Computed values

Formula & Space group & System & Theory & Result \\
\hline
Mg4Au3Pb & R-3m & - & r2SCAN meta-GGA & density 9.693 g/cm³; mean distance to the nearest neighbour 2.794 Å; lattice constant a 4.717 Å; lattice constant c 23.88 Å; mean distance from the Pb site to its 14 nearest neighbours 3.190 Å \\
ordered CoGe1.5Si0.5 & Aem2 & - & r2SCAN meta-GGA & density 7.384 g/cm³; mean distance to the nearest neighbour 2.402 Å; lattice constant a 5.527 Å; lattice constant b 10.74 Å; lattice constant c 5.514 Å; mean distance from the Co site to its 9 nearest neighbours 2.430 Å \\
Hf2FeIn & P4/mmm & - & DFT (PBEsol) & density 12.10 g/cm³; mean distance to the nearest neighbour 2.785 Å; lattice constant a 3.114 Å; mean distance from the Hf site to its 13 nearest neighbours 2.976 Å \\
NbMoSiC3 & P3m1 & P3m1 atomic arrangement with 36% mixed pairs & r2SCAN meta-GGA & density 5.621 g/cm³; mean distance to the nearest neighbour 1.975 Å; lattice constant a 3.226 Å; lattice constant c 33.16 Å \\